DFT-LDA run on CoIn2Sr (No. 63) finished: formation energy per atom = -0.20 eV/atom
PET-OMAD-S (machine-learned potential) run on B3NP2 (Imm2) finished: formation energy per atom = -0.44 eV/atom
PET-OMAD-S+D3(BJ) (machine-learned potential) run on ordered Cd0.75Hg0.25S0.75Se0.25 (No. 156) finished: formation energy per atom = -0.51 eV/atom
r²SCAN run on Ba2O4Sn (No. 70) finished: formation energy per atom = -2.48 eV/atom